First-principles data

amorphous GaZnO_x (Ga/Zn = 2/1), O atom (bonded to 2 Ga; 3.42 Å from the defect) at an O vacancy with one H 2.2 Å away (charge -1; as H on metal; the missing O was bonded to 2 Ga and 1 Zn; the metals nearest to the vacant site are Ga at 1.2 Å, Zn at 1.9 Å, Ga at 2.4 Å, Ga at 2.7 Å and Zn at 3.1 Å) | DFT (r2SCAN) (remark: not checked against measurements; a learned potential made the glass; metals trap two of the electrons; without the cell's charged background, about 0.2 eV higher per unit of positive charge; with the core hole its sign may differ) | initial-state O 1s core-level shift (CLS) from the mean O binding energy in the defect-free film -0.47 eV | defect-induced initial-state shift in the O 1s binding energy of the same atom -0.06 eV
amorphous In-Zn oxide (In:Zn = 5:1), O atom (bonded to 2 In and 1 Zn; 3.52 Å from the defect) at an O vacancy (charge +2; the missing O was bonded to 3 In and 1 Zn; nearest metals Zn at 1.3 Å, In at 2.3 Å, In at 2.4 Å, In at 2.9 Å and Zn at 3.2 Å) | DFT (r2SCAN) (remark: not checked against measurements; a learned potential made the glass; includes a lasting rearrangement of the glass; without the cell's charged background, about 0.2 eV higher per unit of positive charge; with the core hole its sign may differ) | initial-state O 1s core-level shift (CLS) from the mean O binding energy in the defect-free film -0.77 eV | defect-induced initial-state shift in the O 1s binding energy of the same atom -0.28 eV
amorphous In-Zn oxide (In:Zn = 2:1), O atom (bonded to 2 In and 2 Zn; 3.15 Å from the defect) at interstitial H (charge -1; as H on metal; nearest metals In at 1.8 Å, In at 1.9 Å, Zn at 2.6 Å, In at 3.2 Å and Zn at 3.5 Å) | DFT (r2SCAN) (remark: not checked against measurements; a learned potential made the glass; usually not the lowest form at this charge; without the cell's charged background, about 0.2 eV higher per unit of positive charge; with the core hole its sign may differ) | initial-state O 1s core-level shift (CLS) from the mean O binding energy in the defect-free film 0.06 eV | defect-induced initial-state shift in the O 1s binding energy of the same atom -0.13 eV
amorphous 2:1:3 indium-gallium-zinc oxide, O atom (bonded to 4 Zn; 2.92 Å from the defect) at an O vacancy (charge +2; the missing O was bonded to 1 In, 1 Ga and 2 Zn; nearest metals Zn at 2.1 Å, Zn at 2.3 Å, In at 2.4 Å, Ga at 2.4 Å and Zn at 3.3 Å) | DFT (r2SCAN) (remark: not checked against measurements; a learned potential made the glass; without the cell's charged background, about 0.2 eV higher per unit of positive charge; with the core hole its sign may differ) | initial-state O 1s core-level shift (CLS) from the mean O binding energy in the defect-free film 0.13 eV | defect-induced initial-state shift in the O 1s binding energy of the same atom 0.34 eV
amorphous 2:1:2 indium-gallium-zinc oxide, O atom (bonded to 2 In, 1 Ga and 1 Zn; to 2 In and 1 Zn without the defect; 2.64 Å from the defect) at an O vacancy with one H 2.9 Å away (charge -1; as H on metal; the missing O was bonded to 2 Ga and 1 Zn; the metals nearest to the vacant site are In at 2.1 Å, In at 2.1 Å, Zn at 2.2 Å, Zn at 3.3 Å and Ga at 3.4 Å) | DFT (r2SCAN) (remark: not checked against measurements; a learned potential made the glass; it may ionize in a larger cell; metals trap two of the electrons, and in HSE06 such forms are almost never as stable as charge +1; includes a lasting rearrangement of the glass; without the cell's charged background, about 0.2 eV higher per unit of positive charge; with the core hole its sign may differ) | initial-state O 1s core-level shift (CLS) from the mean O binding energy in the defect-free film 0.04 eV | defect-induced initial-state shift in the O 1s binding energy of the same atom 0.93 eV
amorphous InGaO_x (In/Ga = 1/2), O atom (bonded to 1 In and 2 Ga; 2.98 Å from the defect) at interstitial H (charge -1; as H on metal; nearest metals Ga at 1.6 Å, In at 2.1 Å, Ga at 2.8 Å, Ga at 2.8 Å and Ga at 2.8 Å) | DFT (r2SCAN) (remark: not checked against measurements; a learned potential made the glass; usually not the lowest form at this charge; without the cell's charged background, about 0.2 eV higher per unit of positive charge; with the core hole its sign may differ) | initial-state O 1s core-level shift (CLS) from the mean O binding energy in the defect-free film 0.24 eV | defect-induced initial-state shift in the O 1s binding energy of the same atom -0.09 eV
amorphous 3:1:2 indium-gallium-zinc oxide, O atom (bonded to 2 In and 1 Ga; to 3 In without the defect; 2.73 Å from the defect) at an O vacancy with one H 4.4 Å away (charge -1; as H on metal; the missing O was bonded to 3 In; the metals nearest to the vacant site are In at 1.5 Å, In at 2.2 Å, Ga at 2.5 Å, In at 2.7 Å and In at 3.5 Å) | DFT (r2SCAN) (remark: not checked against measurements; a learned potential made the glass; it may ionize in a larger cell; metals trap two of the electrons, and in HSE06 such forms are almost never as stable as charge +1; includes a lasting rearrangement of the glass; without the cell's charged background, about 0.2 eV higher per unit of positive charge; with the core hole its sign may differ) | initial-state O 1s core-level shift (CLS) from the mean O binding energy in the defect-free film -0.58 eV | defect-induced initial-state shift in the O 1s binding energy of the same atom 0.13 eV
amorphous 10:1:1 indium-gallium-zinc oxide, O atom (bonded to 4 In; 3.34 Å from the defect) at an O vacancy holding one H (charge +1; as H on metal; the missing O was bonded to 3 In and 1 Ga; nearest metals Ga at 1.9 Å, In at 2.3 Å, In at 2.5 Å, In at 2.8 Å and In at 3.5 Å) | DFT (r2SCAN) (remark: not checked against measurements; a learned potential made the glass; without the cell's charged background, about 0.2 eV higher per unit of positive charge; with the core hole its sign may differ) | initial-state O 1s core-level shift (CLS) from the mean O binding energy in the defect-free film 0.45 eV | defect-induced initial-state shift in the O 1s binding energy of the same atom 0.14 eV
amorphous InGaZnO4, O atom (bonded to 3 In and 1 Zn; 3.39 Å from the defect) at an O vacancy with one H 2.7 Å away (charge -1; as H on metal; the missing O was bonded to 1 In and 2 Zn; the metals nearest to the vacant site are Zn at 1.2 Å, Zn at 1.8 Å, In at 2.3 Å, Ga at 2.9 Å and Ga at 2.9 Å) | DFT (r2SCAN) (remark: not checked against measurements; a learned potential made the glass; metals trap two of the electrons, and in HSE06 such forms are almost never as stable as charge +1; without the cell's charged background, about 0.2 eV higher per unit of positive charge; with the core hole its sign may differ) | initial-state O 1s core-level shift (CLS) from the mean O binding energy in the defect-free film 0.12 eV | defect-induced initial-state shift in the O 1s binding energy of the same atom 0.00 eV
amorphous Ga-Zn oxide (Ga:Zn = 5:1), O atom (bonded to 3 Ga; 3.75 Å from the defect) at an O vacancy (charge 0; the missing O was bonded to 2 Ga and 1 Zn; nearest metals Ga at 1.6 Å, Ga at 1.7 Å, Zn at 2.6 Å, Ga at 3.0 Å and Ga at 3.3 Å) | DFT (r2SCAN) (remark: not checked against measurements; a learned potential made the glass; with the core hole its sign may differ) | initial-state O 1s core-level shift (CLS) from the mean O binding energy in the defect-free film 0.59 eV | defect-induced initial-state shift in the O 1s binding energy of the same atom 0.00 eV
amorphous 3:1:1 indium-gallium-zinc oxide, O atom (bonded to 2 In and 2 Zn; 2.92 Å from the defect) at interstitial H (charge -1; as H on metal; nearest metals Zn at 1.6 Å, Ga at 1.8 Å, In at 3.1 Å, In at 3.3 Å and In at 3.3 Å) | DFT (r2SCAN) (remark: not checked against measurements; a learned potential made the glass; usually not the lowest form at this charge; without the cell's charged background, about 0.2 eV higher per unit of positive charge; with the core hole its sign may differ) | initial-state O 1s core-level shift (CLS) from the mean O binding energy in the defect-free film 0.05 eV | defect-induced initial-state shift in the O 1s binding energy of the same atom 0.20 eV
amorphous 2:1:1 indium-gallium-zinc oxide, O atom (bonded to 3 In and 1 Ga; 2.51 Å from the defect) at an O vacancy (charge +2; the missing O was bonded to 1 In, 2 Ga and 1 Zn; nearest metals In at 1.9 Å, Ga at 2.2 Å, Zn at 2.2 Å, Ga at 2.3 Å and Zn at 2.9 Å) | DFT (r2SCAN) (remark: not checked against measurements; a learned potential made the glass; without the cell's charged background, about 0.2 eV higher per unit of positive charge; with the core hole its sign may differ) | initial-state O 1s core-level shift (CLS) from the mean O binding energy in the defect-free film 0.69 eV | defect-induced initial-state shift in the O 1s binding energy of the same atom 0.42 eV
amorphous InZnO_x (In/Zn = 1/5), O atom (neighbours Zn at 1.99 Å (which has 3 O), Zn at 2.09 Å (5 O), Zn at 2.17 Å (4 O), Zn at 2.21 Å (4 O), In at 2.23 Å (6 O); 2.63 Å from the defect) at an O vacancy holding one H (charge +1; as H on metal; the missing O was bonded to 4 Zn; nearest metals Zn at 1.9 Å, Zn at 1.9 Å, Zn at 2.1 Å, Zn at 2.6 Å and Zn at 3.2 Å) | DFT (r2SCAN) (remark: not checked against measurements; a learned potential made the glass; without the cell's charged background, about 0.2 eV higher per unit of positive charge; with the core hole its sign may differ) | initial-state O 1s core-level shift (CLS) from the mean O binding energy in the defect-free film 0.11 eV | defect-induced initial-state shift in the O 1s binding energy of the same atom 0.35 eV
amorphous In-Ga-Zn oxide (In:Ga:Zn = 4:2:3), O atom (neighbours In at 2.08 Å (which has 5 O), Zn at 2.17 Å (4 O), In at 2.17 Å (5 O), In at 2.23 Å (6 O); 2.51 Å from the defect) at an O vacancy (charge 0; the missing O was bonded to 1 In, 1 Ga and 2 Zn; nearest metals Ga at 1.5 Å, Zn at 1.7 Å, Zn at 2.1 Å, In at 2.4 Å and Zn at 3.4 Å) | DFT (r2SCAN) (remark: not checked against measurements; a learned potential made the glass; with the core hole its sign may differ) | initial-state O 1s core-level shift (CLS) from the mean O binding energy in the defect-free film 0.38 eV | defect-induced initial-state shift in the O 1s binding energy of the same atom 0.35 eV
amorphous GaZnO_x (Ga/Zn = 1/2), O atom (bonded to 2 Ga and 1 Zn; 3.05 Å from the defect) at an O vacancy (charge +2; the missing O was bonded to 3 Zn; nearest metals Zn at 1.8 Å, Zn at 1.9 Å, Ga at 3.0 Å, Ga at 3.1 Å and Ga at 3.2 Å) | DFT (r2SCAN) (remark: not checked against measurements; a learned potential made the glass; includes a lasting rearrangement of the glass; without the cell's charged background, about 0.2 eV higher per unit of positive charge; with the core hole its sign may differ) | initial-state O 1s core-level shift (CLS) from the mean O binding energy in the defect-free film 0.29 eV | defect-induced initial-state shift in the O 1s binding energy of the same atom 0.18 eV
amorphous 5:1:6 indium-gallium-zinc oxide, O atom (bonded to 1 In, 1 Ga and 1 Zn; 3.04 Å from the defect) at interstitial H (charge +1; as a hydroxyl; nearest metals Zn at 2.4 Å, Ga at 2.6 Å, Zn at 2.6 Å, Zn at 2.7 Å and In at 2.8 Å) | DFT (r2SCAN) (remark: not checked against measurements; a learned potential made the glass; without the cell's charged background, about 0.2 eV higher per unit of positive charge; with the core hole its sign may differ) | initial-state O 1s core-level shift (CLS) from the mean O binding energy in the defect-free film 0.43 eV | defect-induced initial-state shift in the O 1s binding energy of the same atom 0.17 eV